Simulation summary

When orthorhombic Sr<sub>4</sub>Pd<sub>3</sub>Hg intermetallic (Pmm2, no. 25) is calculated with r2SCAN, the total magnetic moment per atom is 0.00 μB/atom. We ran r²SCAN+rVV10 on triclinic tin(II) hydroxide chloride (P-1, no. 2) and found that its total magnetic moment per atom is 0.00 μB/atom. We ran r2SCAN on V3W5 (P4/mmm) and found that its total magnetic moment per atom is 0.00 μB/atom. We ran HSE06 on BaSn3O4 (P-62c) and found that its total magnetic moment per atom is 0.00 μB/atom. We ran r2SCAN on tetragonal silver zinc tin sulfide (I-4, no. 82) and found that its total magnetic moment per atom is 0.00 μB/atom. We ran r2SCAN on InGa3N4 (P-43m) and found that its total magnetic moment per atom is 0.00 μB/atom. We ran r²SCAN+rVV10 on perovskite CaZrS3 (Pnma) and found that its total magnetic moment per atom is 0.00 μB/atom. When tetragonal palladium aluminum antimonide (Pd<sub>5</sub>AlSb) (P4/mmm, no. 123) is calculated with r2SCAN, the total magnetic moment per atom is 0.00 μB/atom. When cubic barium strontium lead oxide (BaSrPb<sub>2</sub>O<sub>6</sub>) (Fm-3m, no. 225) is calculated with r2SCAN, the total magnetic moment per atom is 0.00 μB/atom. We ran r2SCAN on hexagonal CaAg<sub>3</sub>Ga<sub>2</sub> intermetallic (P6/mmm, no. 191) and found that its total magnetic moment per atom is 0.00 μB/atom. When Ba4ZnO (Cmcm) is calculated with r2SCAN, the total magnetic moment per atom is 0.00 μB/atom. When trigonal Al1 H1 Na1 P1 (P3m1, no. 156) is calculated with r²SCAN+rVV10, the total magnetic moment per atom is 0.00 μB/atom.